DFT results

Compound & Space group & System & Functional & Remark & Result & experimental value \\
\hline
TiO2 & P6422 & - & LDA & doubtful & mh* (harmonic average over directions) 1.568 m_e & TiO2 (anatase, I41/amd): hole mass = 0.8 m_e (298 K) \\
LaYGa2O6 & Fm-3m, No. 225 & - & GGA-PBE & - & mh* (harmonic average over directions) 0.789 m_e & - \\
ordered W0.5Mo0.5O3 & P4cc, No. 103 & - & GGA-PBEsol & doubtful & mh* (harmonic average over directions) 1.816 m_e & - \\
rhombohedral perovskite cesium germanium chloride & - & - & PBE+D3 & - & mh* (harmonic average over directions) 0.219 m_e & - \\
InGa5Te6 & - & nanosheet, +2.4% in-plane biaxial strain & LDA & - & mh* (harmonic average over directions) 0.956 m_e & - \\
yttrium orthoaluminate & Imma, No. 74 & biaxially strained by -2% in the (001) plane & GGA-PBE & - & mh* (harmonic average over directions) 0.960 m_e & - \\
ScZnInO4 & R3m, No. 160 & under +4.5% shear between [0001] and [1-100] & GGA-PBE & - & mh* (harmonic average over directions) 1.086 m_e; strain energy 4.174 meV/atom; shear component of the stress tensor 2.263 GPa & - \\
CsAuBr2Cl & Cm, No. 8 & - & GGA-PBEsol & - & mh* (harmonic average over directions) 0.104 m_e & - \\
ordered Zr0.5Ti0.5O2 & P-4m2, No. 115 & - & WC & doubtful & mh* (harmonic average over directions) 1.196 m_e & - \\
GeSi2O6 & C2 & - & GGA-PBE & doubtful & mh* (harmonic average over directions) 3.423 m_e & - \\
HfSi2N4 & P21/m, No. 11 & - & GGA-PBEsol & doubtful & mh* (harmonic average over directions) 1.530 m_e & - \\
Y2AlBN4 & Cm, No. 8 & - & r²SCAN & - & mh* (harmonic average over directions) 1.853 m_e & - \\